Task: estimate the DFT-HSE06 result for oxygen-vacancy–hydrogen complex near the interface of an amorphous ZrO2 film on amorphous SiO2 (at a depth of 1.2 Å in amorphous ZrO2 from interface 1) (remark: one site in one model; the passivant doesn't stay bonded at the defect).
Answer: total spin magnetic moment (q = +2) 1 Bohr magnetons, d_min of the H atom (bond to O, q = +2) 0.967 Å, Q(H) from IAO analysis, charge state +2 0.39 e and max. Hirshfeld spin per atom (Zr, q = +2) 0.33 Bohr magnetons

Q: What does DFT-HSE06 give for Ga vacancy point defect near the junction of GaN(0001) and Al0.5Ga0.5N lattice-coherent with it in the plane (depth 4.1 Å in Al0.5Ga0.5N from interface 1, GaN Ga-face (0001) contacting Al0.5Ga0.5N, bonded to 4 N) (remark: one site in one model; the defect moves or rebonds away from this site)?
A: The total spin magnetic moment (q = +2) is 1 Bohr magnetons, the shortest N-N distance across the vacancy in charge state +2 is 1.43 Å and the max. Hirshfeld spin per atom (N, q = +2) is 0.59 Bohr magnetons.

Task: estimate the rev-vdW-DF2 on r²SCAN+rVV10 geometries result for one N atom on free-standing monolayer h-BN with a six-atom hole (one ring) whose 6 rim atoms each carry one H (at its deepest site) (remark: a lower state that displaces an atom of the sheet isn't counted).
Answer: total magnetic moment 1 Bohr magnetons

Task: estimate the DFT-HSE06 result for substitutional antimony on the silicon site in the vicinity of the polar-face 4H-SiC/SiO2 interface (SiC side of interface 2 between C-face 4H-SiC(000-1) and SiO2, depth 1.3 Å, site with bonds to 4 C) (remark: one site in one model).
Answer: total spin magnetic moment (q = 0) 1 Bohr magnetons, d_min of the Sb atom (bond to C, q = 0) 1.999 Å, Q(Sb) from IAO analysis, charge state 0 1.52 e and max. Hirshfeld spin per atom (C, q = 0) 0.39 Bohr magnetons

Task: estimate the DFT-HSE06 result for a Si vacancy near the interface of pseudomorphic Si0.5Ge0.5 on Si(001) (2.1 Å into the Si0.5Ge0.5 from interface 1, at a site bonded to 1 Ge + 3 Si) (remark: one site in one model).
Answer: total spin magnetic moment (q = -1) 1 Bohr magnetons, shortest Si-Si distance across the vacancy in charge state -1 2.70 Å and max. Hirshfeld spin per atom (Si, q = -1) 0.25 Bohr magnetons

Q: What does DFT-HSE06 give for Ga_As defect near the interface between Al2O3 and As-terminated GaAs(001) (6.5 Å into the GaAs from interface 2, the lower As-terminated (001) face of GaAs against Al2O3, at a site bonded to 4 Ga) (remark: one site in one model)?
A: The total spin magnetic moment (q = -2) is 0.00 Bohr magnetons, the length of the shortest bond formed by the Ga atom, with Ga, in the -2 charge state is 2.374 Å and the Q(Ga) from IAO analysis, charge state -2 is -0.39 e.

Q: What does HSE06-D3(BJ) on r²SCAN+rVV10 geometries give for one H atom on free-standing monolayer 1H-MoS2 with one S vacancy in the upper face (at the transition state for passing through)?
A: The total magnetic moment is 1 Bohr magnetons, the largest opposing on-site moment, absolute value inside the PAW augmentation sphere is 0.28 Bohr magnetons, the largest site-projected magnetic moment, absolute value within its PAW sphere is 0.66 Bohr magnetons and the calculated E_g at Γ (80-atom periodic sheet) is 1.41 eV.

Task: estimate the DFT-HSE06 result for an O vacancy with 2 N in place of 2 O beside it near the interface of Al2O3 on cation-terminated In0.5Ga0.5As(001) (0.1 Å deep in In0.5Ga0.5As, from interface 1 at its cation-terminated top (001) face bordering Al2O3) (remark: one site in one model).
Answer: total spin magnetic moment (q = -1) 1 Bohr magnetons and max. Hirshfeld spin per atom (N, q = -1) 0.66 Bohr magnetons

Q: What does DFT-HSE06 give for S on N's site with added H near the interface of SiO2 on the polar faces of GaN (at a depth of 3.9 Å in GaN, measured from interface 1 between its Ga face (0001) and SiO2) (remark: one site in one model)?
A: The total spin magnetic moment (q = 0) is 0.00 Bohr magnetons.

Q: What does DFT-HSE06 give for tin substituting for indium together with added fluorine near the amorphous HfO2/amorphous In2O3 interface (at a depth of 0.3 Å in amorphous In2O3 from interface 1) (remark: one site in one model)?
A: The total spin magnetic moment (q = +1) is 1 Bohr magnetons and the max. Hirshfeld spin per atom (O, q = +1) is 0.54 Bohr magnetons.

Q: What does DFT-HSE06 give for a V_Si-2H complex near the HfSiO4/Si(001) interface (3.1 Å beneath the top (001) surface of Si in contact with HfSiO4, interface 1) (remark: one site in one model)?
A: The total spin magnetic moment (q = -1) is 1 Bohr magnetons and the max. Hirshfeld spin per atom (Si, q = -1) is 0.27 Bohr magnetons.

Task: estimate the HSE06+D3(BJ) result for an S vacancy with added F near the interface of amorphous SiO2 on monolayer MoS2 (1.5 Å into the monolayer MoS2 from interface 1) (remark: one site in one model).
Answer: total spin magnetic moment (q = +1) 0.00 Bohr magnetons, d_min of the F atom (bond to Mo, q = +1) 2.194 Å and Q(F) from IAO analysis, charge state +1 -0.49 e